First-principles data

Task: estimate the r²SCAN on r²SCAN+rVV10 geometries result for the reaction Si-O + NH3 → Si-NH2 + H-O of one molecule with one Si-O bond in amorphous phase of Hf2Si2O5N2 (at one 1.6 Å bond picked as typical, with the attacked Si bonded to 2 O and 2 N, and the leaving O to 1 Si and 2 Hf at angles of 94° and 154° to the bond) (remark: barely checked against measurements; a learned potential made the glass; other bonds change too; probably about 0.2 eV too low, to judge by coupled cluster on molecules; the search is unsure in glasses with a metal; the highest of 3 saddles; a higher saddle may lie on the way).
Answer: transition-state energy relative to the gas-phase molecule and pristine glass 2.71 eV

Task: estimate the rev-vdW-DF2//r²SCAN+rVV10 result for the etch step (*O)2SiF2 + Cl(g) → (*O)SiClF2 + *O• (Cl• breaking the Si-O back bond, from the Si side) on amorphous SiO2 with 4.1 F per nm² (at a site where one Si atom starts bonded to F at 1.56, F at 1.58, O at 1.60, O at 1.61 Å, 1.45 nm² cell) (remark: r2SCAN+rVV10 missed its lab check on barriers; a lower path may exist; one patch of a glass that a learned potential made; one site of one small amorphous model; semilocal DFT tends to lower or remove radicals' barriers; the surface is metastable, as it has a lower form; without the halogen atom's spin-orbit coupling).
Answer: apparent activation barrier relative to the separated reactants 1.28 eV